{"formula": "α-cristobalite SiO2(101) with 4.9 single silanols per nm²", "case": "band of the bend of OH bonded to Si (mixed with the Si-O stretch of OH bonded to Si; motion of the slab's own bonds; the lower in wavenumber of 2 such; one mode per cell) at the reacting site after the step O-SiMe3* + [AlMe2(OiPr)]2 → O-Al2Me3(OiPr)2* + SiMe4 (earlier: SiMe3(NMe2) binds at O-H and loses NMe2 as HNMe2), 1.6 nm² cell", "xc": "r²SCAN+rVV10", "remark": "not checked against measurements; the product may have lower forms", "IR intensity per cell from the dynamic dipole normal to the surface [km/mol]": 2.9}
{"formula": "ferroelectric orthorhombic HfO2", "case": "N-Ti pair (N_O–Ti_Hf), charge 0, spin 1/2, on the O site with 3 Hf at a mean 2.10 Å, about C1 symmetry", "xc": "DD-PBE0 on HSE06 geometries", "remark": "this charge is never the stable one; the electron may be partly the host's own", "total spin population on the Hf atoms [electrons]": -0.01, "total spin population on the N atoms [electrons]": 0.84, "total spin population on the O atoms [electrons]": 0.19, "total spin population on the Ti atoms [electrons]": -0.02}